ordered Mg$_{0.5}$Zn$_{0.5}$Cl$_{2}$ (P2/m, no. 10) by PBE+D3(BJ) (remark: without LO-TO splitting) -> ω$_{max}$(Γ) 330 cm⁻¹
Ge$_{4}$H, freestanding sheet, with F for the outermost H by r2SCAN -> E$_{vac}$ − E$_{VBM}$ 7.22 eV